Simulation summary

| compound | system | theory | remark | ε(+3/+2) − E_VBM, a-InGaZnO4 [eV] |
|---|---|---|---|---|
| missing O atom with N added, near the boundary of amorphous SiO2 on amorphous InGaZnO4 (model 2) | 1.2 Å deep in a-InGaZnO4, measured from interface 1 | TASK | one site in one model; a metastable level in HSE06; the glass itself may hold the carrier; an unsure charge correction; the same calculation in HSE06 missed its lab check | 0.61 |